Simulation summary

one-shot HSE06 on r2SCAN+rVV10 orbitals and geometries predicts that a free-standing (110) film of 4 cation layers cut from rutile (P42/mnm) TiO2 (2×1 cell, with 2 HF taken up on each face per 38 Å² cell) (remark: this method missed its lab check; sensitive to the arrangement of H; the k-mesh can miss a band edge) has an ionisation energy (from the bulk band edge, mean of both faces) of 7.87 eV. one-shot HSE06 on r2SCAN+rVV10 orbitals and geometries predicts that a slab model of the monoclinic Hf₀.₅Zr₀.₅O₂ (1̄11) surface (P21/c, free-standing, 5 cation layers) (Hf/Zr in alternate layers, double-sided adsorption, 4 H₂O per side, cell area 44 Å²) (remark: not checked against measurements; some molecules are loosely bound and turn easily; sensitive to the arrangement of H; the k-mesh can miss a band edge) has an ionisation energy (face with the higher vacuum level) of 6.35 eV, an ionisation energy (face with the lower vacuum level) of 6.32 eV, an electron affinity (face with the higher vacuum level) of 0.79 eV, an electron affinity (face with the lower vacuum level) of 0.75 eV and a computed band gap (counting any surface states) of 5.6 eV.